Simulation summary

Within DFT-r2SCAN, CsAgS (P63/mmc) (remark: without LO-TO splitting) is found to have a highest optical phonon frequency at Γ of 187 cm-1.